Calculated properties

With r2SCAN meta-GGA, we obtain for Na2MgHfS4 in P2/m a quadrupole coupling size (Hf) of 1119 MHz and a highest NQR line (Hf) of 239 MHz.
Calculations on Pd7InSb2As2 in I4/mmm with r2SCAN meta-GGA yield a quadrupole coupling size (As) of 78.5 MHz and a highest NQR line (As) of 39.2 MHz.
Calculations on MoAgCsCl$_6$ in P312, no. 149 with r²SCAN+U+rVV10 yield a quadrupole coupling size (Cl) of 21.5 MHz and a highest NQR line (Cl) of 11.5 MHz.
Calculations on CuC10N2H8I2Cl2 in P-1 with r²SCAN+rVV10 yield a quadrupole coupling size (Cu) of 36.3 MHz, a highest NQR line (Cu) of 18.2 MHz, a field gradient Vzz (I) of 115 ×10²¹ V/m², a field gradient's asymmetry (I) of 0.07, a quadrupole coupling size (I) of 1920 MHz and a highest NQR line (I) of 576 MHz.
With r2SCAN meta-GGA, we obtain for AuTiHf$_2$ in P4/mmm, no. 123 a quadrupole coupling size (Ti) of 6.31 MHz and a highest NQR line (Ti) of 1.35 MHz.
Calculations on KThP3O10 in P212121 with r2SCAN meta-GGA yield a quadrupole coupling size (Th) of 1584 MHz and a highest NQR line (Th) of 421 MHz.
Calculations on AlCr$_2$V$_3$ in P4/mmm, no. 123 with r2SCAN meta-GGA yield a quadrupole coupling size (Al) of 4.27 MHz and a highest NQR line (Al) of 1.28 MHz.
With r2SCAN meta-GGA, we obtain for Sr$_3$Ba$_2$Si$_7$ in P$\bar{6}$2m, no. 189 a quadrupole coupling size (Sr) of 7.70 MHz and a highest NQR line (Sr) of 1.21 MHz.
Calculations on Sr3Mg2Cu2P4 in P-3m1 with r2SCAN meta-GGA yield a quadrupole coupling size (Cu) of 59.1 MHz and a highest NQR line (Cu) of 29.6 MHz.
With r²SCAN+rVV10, we obtain for In$_2$LaNaCl$_6$ in R3, no. 146 a quadrupole coupling size (La) of 22.7 MHz and a highest NQR line (La) of 4.86 MHz.
Calculations on Ba$_2$GeTe$_5$ in Cm, no. 8 with r²SCAN+rVV10 yield a quadrupole coupling size (Ge) of 36.1 MHz and a highest NQR line (Ge) of 5.96 MHz.
With r2SCAN meta-GGA, we obtain for Ni$_3$Mo$_2$Ge in P6$_3$/mmc, no. 194 a quadrupole coupling size (Ni) of 5.52 MHz, a highest NQR line (Ni) of 2.76 MHz, a field gradient Vzz (Ge) of -3.94 ×10²¹ V/m², a field gradient's asymmetry (Ge) of 0.00, a quadrupole coupling size (Ge) of 18.7 MHz and a highest NQR line (Ge) of 3.12 MHz.
Calculations on TaInMnO$_6$ in P4$_2$nm, no. 102 with r²SCAN+U yield a quadrupole coupling size (In) of 99.2 MHz, a highest NQR line (In) of 16.5 MHz, a field gradient Vzz (Ta) of 8.44 ×10²¹ V/m², a field gradient's asymmetry (Ta) of 0.60, a quadrupole coupling size (Ta) of 647 MHz and a highest NQR line (Ta) of 134 MHz.
With r²SCAN+rVV10, we obtain for KHF in C2/m a quadrupole coupling size (H) of 0.199 MHz, a highest NQR line (H) of 0.150 MHz, a field gradient Vzz (F) of 0.54 ×10²¹ V/m² and a field gradient's asymmetry (F) of 0.09.
With r²SCAN+rVV10, we obtain for AlBa$_3$S$_4$Br in Pnma, no. 62 a quadrupole coupling size (Br) of 33.6 MHz and a highest NQR line (Br) of 18.7 MHz.
With r2SCAN meta-GGA, we obtain for CoTaLa in P4/nmm, no. 129 a quadrupole coupling size (Ta) of 1593 MHz, a highest NQR line (Ta) of 341 MHz, a field gradient Vzz (Co) of -2.93 ×10²¹ V/m², a field gradient's asymmetry (Co) of 0.00, a quadrupole coupling size (Co) of 29.8 MHz and a highest NQR line (Co) of 6.38 MHz.
Calculations on Rb3VO3S in P21/m with r2SCAN meta-GGA yield a quadrupole coupling size (S) of 6.77 MHz and a highest NQR line (S) of 3.39 MHz.
Calculations on GaIn$_6$Mg$_{10}$ in P$\bar{3}$1m, no. 162 with r2SCAN meta-GGA yield a quadrupole coupling size (Ga) of 14.8 MHz and a highest NQR line (Ga) of 7.38 MHz.
With r2SCAN meta-GGA, we obtain for Sn$_6$PdSr$_2$ in P$\bar{3}$m1, no. 164 a quadrupole coupling size (Pd) of 41.9 MHz, a highest NQR line (Pd) of 12.6 MHz, a field gradient Vzz (Sn) of -9.18 ×10²¹ V/m² and a field gradient's asymmetry (Sn) of 0.83.
With r2SCAN meta-GGA, we obtain for AuAgPdSc in I$\bar{4}$m2, no. 119 a quadrupole coupling size (Pd) of 23.6 MHz, a highest NQR line (Pd) of 7.08 MHz, a field gradient Vzz (Ag) of -9.60 ×10²¹ V/m² and a field gradient's asymmetry (Ag) of 0.00.
With r2SCAN meta-GGA, we obtain for Pd$_6$Ba$_2$SbAs in R$\bar{3}$m, no. 166 a quadrupole coupling size (Sb) of 121 MHz, a highest NQR line (Sb) of 36.2 MHz, a field gradient Vzz (As) of 5.80 ×10²¹ V/m², a field gradient's asymmetry (As) of 0.00, a quadrupole coupling size (As) of 43.6 MHz and a highest NQR line (As) of 21.8 MHz.
Calculations on BiHf in P2$_1$3, no. 198 with r2SCAN meta-GGA yield a quadrupole coupling size (Bi) of 140 MHz and a highest NQR line (Bi) of 23.3 MHz.
With r²SCAN+rVV10, we obtain for C$_{12}$H$_{20}$Cl$_2$ORuS in P$\bar{1}$, no. 2 a quadrupole coupling size (O) of 9.54 MHz, a highest NQR line (O) of 2.86 MHz, a field gradient Vzz (S) of -10.9 ×10²¹ V/m², a field gradient's asymmetry (S) of 0.45, a quadrupole coupling size (S) of 18.2 MHz and a highest NQR line (S) of 9.42 MHz.
With r2SCAN meta-GGA, we obtain for Sc2MgH2 in I4/mmm a quadrupole coupling size (Mg) of 1.53 MHz, a highest NQR line (Mg) of 0.459 MHz, a field gradient Vzz (H) of -0.28 ×10²¹ V/m², a field gradient's asymmetry (H) of 0.00, a quadrupole coupling size (H) of 0.019 MHz and a highest NQR line (H) of 0.014 MHz.